Simulation summary

formula  symmetry  functional  mass density [g/cm^3]  formation energy with respect to competing phases [meV per atom]  total density of states (TDOS) at E_F [per eV per atom]
Tm3Cu4Ge4  Immm  r2SCAN meta-GGA  9.41  -35  0.19